Computed values

Na2ZnSiO4 (sodium zinc orthosilicate) in Pc by perturbation theory (r2SCAN) -> optical dielectric constant (AMSET input) 2.6
Zn3In2Te6 in R3 by perturbation theory (r2SCAN) -> optical dielectric constant (AMSET input) 8.4
Ca2AsBr in R-3m, temperature: 900, bands: hse06, carriers: holes, doping: 19 by perturbation theory (r2SCAN) -> optical dielectric constant (AMSET input) 5.4
Mg5CdO6 in C2/m by perturbation theory (r2SCAN) -> optical dielectric constant (AMSET input) 3.4
Cd2GeSiAs4 in I-4 by perturbation theory (r2SCAN) -> optical dielectric constant (AMSET input) 12.6
Al2CS in I-42d by perturbation theory (r2SCAN) -> optical dielectric constant (AMSET input) 6.0
Ba3ZnO4 in R-3c by perturbation theory (r2SCAN) -> optical dielectric constant (AMSET input) 4.0
CuGa2AsTe2 in I-4m2, temperature: 300, bands: hse06, carriers: holes, doping: 19 by perturbation theory (r2SCAN) -> optical dielectric constant (AMSET input) 12.3
BaSe2S in P-421m by perturbation theory (r2SCAN) -> optical dielectric constant (AMSET input) 6.4
AgGa5Te8 in P-42m, temperature: 600, bands: hse06, carriers: electrons, doping: 19 by perturbation theory (r2SCAN) -> optical dielectric constant (AMSET input) 10.0
ZnIn2SnP4 in I-4, temperature: 600, bands: hse06, carriers: holes, doping: 19 by perturbation theory (r2SCAN) -> optical dielectric constant (AMSET input) 10.1
Sc4C3 in I-43d, temperature: 900, bands: hse06, carriers: electrons, doping: 19 by perturbation theory (r2SCAN) -> optical dielectric constant (AMSET input) 16.5
AgCdAlTe3 in I-42d, temperature: 600, bands: hse06, carriers: electrons, doping: 19 by perturbation theory (r2SCAN) -> optical dielectric constant (AMSET input) 7.6
BiScTeO6 in P-31c by perturbation theory (r2SCAN) -> optical dielectric constant (AMSET input) 4.7
ScGa(BO3)2 in R-3 by perturbation theory (r2SCAN) -> optical dielectric constant (AMSET input) 3.6
PbSnO3 (lead metastannate) in R-3 by perturbation theory (r2SCAN) -> optical dielectric constant (AMSET input) 4.5